Calculations on interstitial F in cubic Y2O3 (Ia-3) with DD-RSH-CAM yield a minimum F–Y interatomic distance in charge state -1 of 2.33 Å.